We ran r²SCAN+rVV10//rev-vdW-DF2 on RuOF(ads) → RuF(ads) + O(ads) on the Ru(0001) surface (remark: the same calculation in rev-vdW-DF2 missed its lab check) and found that its activation barrier relative to the adsorbed reactant is 0.28 eV. When Ir(EtCp)(CO)2/CH3CH2I thermal ALD of Ir on Ir(111) with an additional H2 pulse at the end of each cycle (doses: 10 Pa for 2 s then 100 Pa for 10 s then 100 Pa for 10 s, with 5 s purges) is calculated with a mean-field microkinetic model on r²SCAN+rVV10//rev-vdW-DF2 (worse than guessing on published processes) (remark: this model missed its lab check; the precursor already loosens a ligand as it lands; the model has no sink for the precursor's carbon, so any that stays limits growth; no growth of Ir, with solid C favoured; that may be false, as this functional puts deposition too far uphill; not yet steady), the net growth per cycle of iridium at a deposition temperature of 200 °C is 0.00 atoms/nm². We ran PBEsol on HSE06 geometries on a P dopant on an O site in periclase (magnesia) (charge 0, spin 1/2, about D3d symmetry, nucleus: P with 6 Mg at 2.31 Å, part of the defect and with the most spin) and found that its spin density integrated over the atom's Voronoi cell is 0.537 electrons. We ran HSE06-D3(BJ)//r²SCAN+rVV10 on the reaction O-H* + O-Zr(C5H5)(NMe2)2* → (O)2Zr(C5H5)(NMe2)* + HNMe2 (later ligand exchange; following O-H* + ZrCp(NMe2)3 → O-Zr(C5H5)(NMe2)2* + HNMe2; the grafted Zr is bonded to one O of the surface) on a-SiO2 with 4.1 OH/nm² (in-plane supercell area 1.45 nm²) (remark: r2SCAN+rVV10 missed its lab check on barriers; one patch of a glass that a learned potential made) and found that its energy barrier is 0.42 eV, its energy barrier of the reverse surface reaction, from adsorbed products is 0.80 eV and its Ea,overall incl. desorption (largest energy increase from any state to a later one) is 0.52 eV. We ran HSE06 + transition-state theory with r²SCAN prefactors on interstitial H in amorphous InGaZnO4 of low density (5.24 g/cm³) (168-atom sample no. 3) (remark: a learned potential made the glass; the activation energy is too high, to judge by measurements) and found that its log10 D (cm²/s) at 100 °C, EF at the CBM, with trapping in charge state -1 is -18.3, its log10 D (cm²/s) at 200 °C, EF at the CBM, with trapping in charge state -1 is -15.0, its log10 D (cm²/s) at 300 °C, EF at the CBM, with trapping in charge state -1 is -12.8 and its log10 D (cm²/s) at 400 °C, EF at the CBM, with trapping in charge state -1 is -11.3. When the xenon–mercury neutral-atom pair in isolation (lowest state found, head-on (180° c.m. scattering), c.m. energies) is calculated with scalar-relativistic MP2 (remark: not checked against measurements), the apsis of the collision at 1000 eV is 0.785 Å and the apsis of the collision at 3000 eV is 0.576 Å. When Zn diffusing interstitially in HfN (hafnium mononitride) (space group Fm-3m) is calculated with RPBE on r²SCAN geometries (remark: not checked against measurements), the migration energy for three-dimensional diffusion is 2.75 eV, the formation energy of the highest transition state for Zn migration, referenced to bulk Zn is 10.66 eV, the true interstitial energy above the ground-state configuration on a host lattice site is 1.84 eV and the Em for the direct interstitial mechanism, solute never residing on a host site is 0.91 eV. When H at an interstitial site neighboring a missing Zn atom in wurtzite zinc(II) oxide (charge +1, spin 1, about Cs symmetry, nucleus: O with 3 Zn at 1.93 Å and 1 H at 2.20 Å, 3.34 Å from the atom with the most spin) is calculated with r²SCAN on HSE06 geometries, the ¹⁷O quadrupole coupling constant is 1.58 MHz and the spin density integrated over the atom's Voronoi cell is 0.097 electrons. When C3H3N2⁻ dissolved in water (singlet; ligand, in any protonation state: imidazole) is calculated with B3LYP-D4/C-PCM with no outer waters, the zero-point energy correction is 152.1 kJ mol⁻¹. When the gas-phase dissociative ionization e⁻ + ZrS2 → ZrS + S⁺ + 2 e⁻ is calculated with PBE0-D3(BJ)//ωB97X-D3(BJ) (remark: not checked against measurements; a ground state's spin is unsure), the Eth (thermochemical, 0 K) is 15.52 eV. We ran r²SCAN on r²SCAN+rVV10 geometries on an Al atom (bonded to C and 2 Cl, and to Ni of the surface) of intact adsorbed AlMeCl2 on bare NiAl(110) (coverage 1.08 per nm²) and found that its ground-state partial charge on Al from Bader analysis is 2.18 e, its Bader charge of Al with the core hole (hole charge included) is 1.59 e and its Bader electron gain ΔN of the adsorbate in response to core ionization (overestimates the transferred charge) is 1.23. When Ga10 La2 Ni1 (space group I4/mmm) (at the r2SCAN equilibrium geometry) is calculated with LAK, the ⟨vF⟩ is 7.18 ×10⁵ m/s. We ran PBE0-D3(BJ)//ωB97X-D3(BJ) on the gas-phase dissociative electron attachment e⁻ + PGMEA → CH3OCH2CH(O)CH3⁻ + CH3CO (parent molecule: 1-methoxy-2-propyl acetate) (remark: not checked against measurements) and found that its Eth (thermochemical, 0 K) is 2.31 eV. When the gas-phase reaction SiCl(CH3)3 + Si(NH2)(OSiH3)3 → Si(CH3)3(NH2) + SiCl(OSiH3)3 (second reactant: a molecular model of an amino group on oxide; surface modeled: silicon oxynitride) is calculated with ωB97M-V//ωB97X-D3(BJ) (remark: not checked against measurements), the singlet TS enthalpy at 298 K with respect to the isolated reactants (step 2 of 2) is 33.4 kJ mol⁻¹. We ran RPBE//r²SCAN+rVV10 on the reaction Al (second layer) + Si (top layer) → Al (top layer) + Si (second layer) (direct exchange between the top two layers; the two bonded atoms swap places directly, with no adatom or vacancy to help) on clean Si(001)-2×1 (2.36 nm² cell) (remark: not checked against measurements) and found that its energy barrier is 1.24 eV and its reverse reaction barrier measured from an intermediate is 1.61 eV. When AlMe3 adsorbed on hydroxylated α-Al2O3(0001), with 15.3 bridging OH per nm² (coverage 0.73 × 10¹⁴ cm⁻², molecular state) is calculated with r²SCAN+rVV10, the Bader net charge on the adsorbed molecule or its fragments is 0.05 e and the change in vacuum level on adsorption is 0.74 eV. When the gas-phase reaction WF(OH)5 → WF(OH)4 + OH is calculated with a collision-limit estimate on CCSD(T)//PBE0-D3(BJ) (remark: not checked against measurements), the upper limit of log10 k∞ (k∞ in s⁻¹) at 200 °C is -19.2, the upper limit of log10 k∞ (k∞ in s⁻¹) at 300 °C is -12.8 and the upper limit of log10 k∞ (k∞ in s⁻¹) at 400 °C is -8.3. When tricarbonyl(trimethylenemethane)ruthenium adsorbed on a full inhibitor layer of 1,2,4-triazole (bound by triazole + NH2* → C2H2N3* + NH3; 3.4 per nm²), less one molecule per cell, on a-Si3N4 slab terminated by NH2 (4.3 nm⁻²) and NH (4.3 nm⁻²) (1.16 nm² surface unit cell, gas-phase pressure of 10 Pa) is calculated with transition-state theory on rev-vdW-DF2//r²SCAN+rVV10 (remark: not checked against measurements; one patch of a glass that a learned potential made; the slab has a lower form; with estimated vibrations), the log₁₀ of the equilibrium fractional surface coverage of the undissociated molecule at 250 °C, reactions excluded is -7.8. We ran r2SCAN on an In atom (bonded to 5 O; 3.09 Å from the defect) at interstitial H (charge -1; as a hydroxyl; nearest metals In at 2.5 Å, In at 2.8 Å, In at 2.8 Å, In at 3.1 Å and In at 3.4 Å) in amorphous In-Zn mixed oxide with a molar In-to-Zn ratio of 2:1 (remark: such values missed their lab check, which had only other elements; a learned potential made the glass; metals trap two of the electrons, and in HSE06 such forms are almost never as stable as charge +1; includes a lasting rearrangement of the glass) and found that its ¹¹⁵In nuclear quadrupole coupling constant (C_Q) is -182 MHz and its quadrupolar asymmetry parameter ηQ is 0.45. We ran HISS on an O vacancy with added H near the interface of amorphous Al2O3 on amorphous In3GaZn2O8 (2.6 Å into the amorphous In3GaZn2O8 from interface 1) (remark: one site in one model; the passivant doesn't stay bonded at the defect; not checked against measurements) and found that its hydrogen binding energy (positive when bound, relative to the free atom) for a charge-conserving reaction at q = +1 is 3.22 eV and its binding energy with respect to atomic H (positive = exothermic binding) at EF = EC of amorphous In3GaZn2O8 is 2.65 eV. When an O vacancy near the interface of amorphous HfO2 on amorphous InGaZn4O7 (0.6 Å into the amorphous InGaZn4O7 from interface 1, at a site bonded to 1 Ga + 1 Hf + 1 Zn) is calculated with HSE06 (remark: one site in one model), the net spin moment of the cell at charge +1 is 1 μB, the minimum Ga-Zn distance across the vacancy (q = +1) is 3.59 Å and the largest atomic Hirshfeld spin population, on Ga, charge state +1 is 0.41 μB. When an O atom (bonded to 2 In, 1 Ga and 1 Zn; to 1 In, 1 Ga and 2 Zn without the defect; 4.00 Å from the defect) at interstitial H (charge -1; as a hydroxyl; nearest metals Zn at 2.4 Å, Zn at 2.5 Å, Zn at 2.5 Å, Ga at 2.7 Å and In at 2.8 Å) in amorphous In-Ga-Zn oxide (In:Ga:Zn = 5:1:6) is calculated with LAK on r²SCAN geometries (remark: such values missed their lab check; a learned potential made the glass; it may ionize in a larger cell; metals trap two of the electrons, and in HSE06 such forms are almost never as stable as charge +1; includes a lasting rearrangement of the glass; the sign means little, as η is near 1), the C_Q (e²qQ/h) of ¹⁷O is 3.28 MHz. We ran rev-vdW-DF2 on the band of the Ge-H stretch of GeH bonded to Ge and two Si (one mode per cell) at the reacting site after the step SbH3(g) → SbH2* + H* (at the two atoms of one dimer (bare Ge and bare Ge)) on Si(001)-(2×1):H surface (termination intact outside the sites involved) (2.4 nm² per periodic cell) (remark: the product may have lower forms) and found that its average length of the stretching bonds is 1.555 Å. We ran PBEsol ΔSCF on r²SCAN+rVV10 geometries on an F atom (bonded to H; accepting an H bond from O) of intact adsorbed HF on a-HfO2 (6.7 OH/nm²) (coverage 0.84 × 10¹⁴ cm⁻²) (remark: its lab check passed, but had no case like this; one small patch, and a learned potential made the glass; partly dissociated, with a bond stretched by over 18%; at best metastable, as a reacted form is lower) and found that its F 1s binding energy (referenced to the vacuum level of the adsorbate-free surface, calibrated to one measured line) is 689.28 eV. We ran harmonic transition-state theory on rev-vdW-DF2 on the reaction Si2H6* → 2 SiH3* on Mo(110) precovered with 10.7 O per nm² (1.12 nm² cell) (remark: this method missed its lab check on clean surfaces' barriers; the layer rearranges into a higher form than its reference, and a lower one may exist; an adsorbed state may be short-lived; the layer has a lower arrangement that the search missed) and found that its log10 of the reverse reaction rate per site in s⁻¹ at unit coverages and 300 °C is -7.1. When RhCl(PF3)2(ads) → Rh(PF3)2(ads) + Cl(ads) on the Rh(111) surface is calculated with harmonic transition-state theory on r²SCAN+rVV10//rev-vdW-DF2 (remark: the same calculation in rev-vdW-DF2 missed its lab check on barriers; it probably has a faster way to split; the slab's lower magnetic state isn't used), the log10 of the forward rate constant in s⁻¹ at 200 °C is 10.8, the log10 of the forward rate constant in s⁻¹ at 300 °C is 11.2, the log10 of the forward rate constant in s⁻¹ at 400 °C is 11.5, the log10 of the reverse reaction rate per site in s⁻¹ at unit coverages and 300 °C is 11.0 and the log10 of the reaction probability per gas-surface collision at 300 °C is 0.0. We ran scalar-relativistic r²SCAN on an isolated pair of neutral Nb and Au atoms (lowest electronic state found, the interaction energy over the bare nuclei's repulsion) (remark: not checked against measurements) and found that its screening function of the repulsive pair potential at 0.35 Å is 0.0814, its screening function of the repulsive pair potential at 0.4 Å is 0.0640, its screening function of the repulsive pair potential at 0.45 Å is 0.0502, its screening function of the repulsive pair potential at 0.5 Å is 0.0396, its screening function of the repulsive pair potential at 0.6 Å is 0.0259 and its screening function of the repulsive pair potential at 0.7 Å is 0.0175. We ran DD-PBE0 on a water interstitial (H2O or 2 OH) in amorphous In-Ga-Zn oxide of atomic ratio In:Ga:Zn = 3:1:2 (at a site beside a void where it rests at charge 0 as two hydroxyls, with O bonded to Zn at 2.05 Å, In at 2.23 Å, In at 2.36 Å, and O bonded to In at 2.07 Å, In at 2.15 Å, Fermi level at the conduction band minimum, against water vapour) (remark: a learned potential made the glass; not checked against measurements, and a related check on crystals missed; without dispersion; one site in one model) and found that its defect formation energy E^f[X^q] for q = 0 is -0.60 eV. When a freestanding ZrO2 membrane with (101) faces and 6 cation layers, derived from the tetragonal P42/nmc polymorph (indexed on a 3.6 × 3.6 × 5.2 Å cell, bare, doped with 1 Al for Zr and 1 interstitial H per 45 Å² cell, dopants in the middle layers) is calculated with one-shot HSE06 on r²SCAN+rVV10 orbitals and geometries (remark: not checked against measurements; the doped film is only metastable), the energy of solution of aluminum from corundum and H2O, forming monoclinic ZrO2 is 1.372 eV per Al. We ran scalar-relativistic MP2 on the helium–lutetium neutral-atom pair in isolation (lowest state found, head-on (180° c.m. scattering), c.m. energies) (remark: not checked against measurements) and found that its apsis of the collision at 3 eV is 1.524 Å, its apsis of the collision at 10 eV is 1.205 Å, its apsis of the collision at 30 eV is 0.928 Å, its apsis of the collision at 100 eV is 0.658 Å, its apsis of the collision at 300 eV is 0.4648 Å and its apsis of the collision at 1000 eV is 0.2937 Å. We ran PBEsol on polar orthorhombic (Pca21) HfO2 with Y on 6.25% of the cation sites and F on 3.12% of the anion sites (stress-free, one quasi-random Hf30Y2O62F2 cell, uniform polarization reversal with the polar and spacer layers swapping roles) (remark: not checked against measurements) and found that its reaction energy of polarization switching, E_final − E_initial, without dopant rearrangement is 36.1 meV per formula unit and its Ps = ΔP/2 along the c axis is 51.4 μC cm⁻². When the reaction RuO4 → RuO3* + O* at a full inhibitor layer of benzenethiol (bound by PhSH → C6H5S* + ½ H2; 2.8 per nm²), less one molecule per cell, on pristine TiN(100) (in-plane cell area 1.78 nm²) is calculated with r²SCAN+rVV10 (remark: not checked against measurements; other bonds change too; the inhibitors move aside, over an unknown barrier), the reaction energy from the separated reactants to the adsorbed products is -7.92 eV.